We ran r²SCAN-D4/SMD//B3LYP-D4 on silicon–carbon bond cleavage by HF under aqueous conditions for SiC or SiCO modeled as the cluster SiF₃-CH(SiH₃)₂ (3 further explicit waters, etchant at 1 mol/L, associative path) (remark: this method missed its lab check) and found that its ΔG_RC relative to isolated reactants (T = 25 °C) is 27.0 kJ mol⁻¹, its free energy of TS1 (Si–F formation with H transfer) relative to the isolated reactants at 25 °C is 28.3 kJ mol⁻¹, its ΔG(INT) vs. separated reactants (adduct, 25 °C) is 5.6 kJ mol⁻¹, its Gibbs energy of the second transition state relative to the separated reactants (Si-O forms, Si-C breaks and 2 H transfers, 25 °C) is 135.8 kJ/mol and its ΔG(separated reactants → product complex) at 25 °C is -70.1 kJ mol⁻¹.
We ran B2GP-PLYP-D3(BJ)//ωB97X-D3(BJ) on the gas-phase ion-pair formation e⁻ + ZrCp(NMe2) → Zr(NMe2)⁺ (rearranged) + Cp⁻ + e⁻ (remark: not checked against measurements) and found that its thermodynamic threshold energy at 0 K is 8.39 eV.
We ran r²SCAN on r²SCAN+rVV10 geometries on an F atom (bonded to Si of the surface) of reacted hexafluorobutadiene (split into C5H3F5 (with CH3 from the slab, with no bond to the surface) and F (on Si)) on amorphous SiO₂ bearing 4.1 silicon-bound CH₃ groups per square nanometer (coverage 0.69 per nm²) (remark: one small patch, and a learned potential made the glass; other products may be lower) and found that its initial-state Bader charge of F (no core hole) is -0.84 e, its Q_Bader of F (final state, incl. core-hole charge) is 0.00 e and its core-hole-induced increase in the adsorbate's Bader electron count (overestimates CT) is 0.12.
We ran r²SCAN on H at an interstitial site in amorphous In-Ga-Zn oxide (In:Ga:Zn = 2:2:1 at. ratio) (charge -1, with H bonded to In at 1.75 Å, and 2.45 Å from the nearest O) (remark: a learned potential made the glass; this method's wavenumbers just missed their lab check) and found that its harmonic ν_max of H is 1688 1/cm and its Q_B(H) is -0.38 e.
We ran r²SCAN+rVV10 on a vacuum-separated HfO₂ (111) slab containing 8 cation planes and constructed from the non-centrosymmetric orthorhombic structure (space group Pca2_1) (polar axis c, with 1 × (F⁻ added on the positive face and O replaced by F on the negative face) per 45 Å² cell) (remark: not checked against measurements) and found that its bulk-referenced out-of-plane strain between cation planes 1 and 2 (labeled from the face with positive bound polarization charge) is 0.1 %, its bulk-referenced out-of-plane strain between cation planes 2 and 3 (labeled from the face with positive bound polarization charge) is -0.1 %, its bulk-referenced out-of-plane strain between cation planes 3 and 4 (labeled from the face with positive bound polarization charge) is 0.0 %, its bulk-referenced out-of-plane strain between cation planes 4 and 5 (labeled from the face with positive bound polarization charge) is 0.0 %, its bulk-referenced out-of-plane strain between cation planes 5 and 6 (labeled from the face with positive bound polarization charge) is 0.0 % and its bulk-referenced out-of-plane strain between cation planes 6 and 7 (labeled from the face with positive bound polarization charge) is 0.2 %.
We ran GGA-PBEsol on rutile TiO2 with 2 Sc for Ti and 1 O vacancy in 8 formula units (lowest arrangement found, (110) film clamped to the lattice of MoO2, space group Cm, the ideal rutile cell's axes a ≤ b, single domain at 0 K and fixed strain) (remark: the same calculation in r2SCAN+rVV10 missed its lab check; for one orientation of the dopants; undoped rutile TiO2 comes out much too soft) and found that its out-of-plane dielectric constant between fields of ±1 MV/cm is 10.1, its field-induced polarization perpendicular to the film at 1 MV/cm, for the stiffer field polarity is 0.81 μC cm⁻² and its out-of-plane W_st at 1 MV/cm (stiffer field polarity) is 0.40 J/cm³.
When the gas-phase dissociative ionization e⁻ + CpH → Cp + H⁺ + 2 e⁻ (parent molecule: cyclopentadiene) is calculated with ωB97M-V//ωB97X-D3(BJ), the thermodynamic threshold energy at 0 K is 16.89 eV.
When MoBr₄/Mo₃Si(110) (Si-terminated) is calculated with rev-vdW-DF2, the nearest-neighbour distance from adsorbate Mo to surface Mo is 2.40 angstrom, the d(Mo_ads–Si_surf), shortest is 2.55 angstrom, the d(Br_ads–Mo_surf), shortest is 2.73 angstrom, the d(Br_ads–Si_surf), shortest is 2.53 angstrom and the d_max(Mo-Br) within the adsorbate is 2.67 angstrom.
When Y-doped ferroelectric ZrO₂ (Pca21, 6.25% cation substitution, 1.56% of O sites vacant for charge compensation) with dopants filling adjacent (001) cation planes one after another (stress-free, Zr30Y2O63 cell, uniform polarization reversal with the polar and spacer layers swapping roles) is calculated with r²SCAN (remark: not checked against measurements), the ferroelectric switching barrier is 28.9 meV per formula unit, the energy offset of the reversed-polarization state from the starting state, without dopant migration is 13.4 meV per formula unit and the spontaneous polarization P_s (half the switched charge along c) is 43.8 μC cm⁻².
When the reaction Ru(Me-amd)* + O* → Ru(CH3NC(CH3)NCH2)* + OH* on Ru(10-11) (Me-amd: N,N'-dimethylacetamidinate) is calculated with rev-vdW-DF2 (remark: this method missed its lab check), the energy barrier measured from the isolated adsorbed reactants is 1.47 eV.
We ran r²SCAN+rVV10 on SiCl₄ on a Si(100)-(2×1) slab whose dimers each hold one OH and one H, with all OH on the same side of the row (coverage 0.85 per nm², intact) and found that its adsorbate net charge from Bader analysis is 0.00 e and its adsorbate-induced shift of the vacuum level is -0.02 eV.
We ran r²SCAN+rVV10 on wurtzite-type ZnO with magnesium substituted on 16.7% of the cation sites ((0001) film at -2% biaxial strain, one quasi-random Zn40Mg8O48 cell, single domain) and found that its clamped-ion e33 is -0.64 C/m2, its internal-strain part of the piezoelectric stress constant e33 is 1.75 C/m2 and its frozen-ion elastic constant C33 is 338 GPa.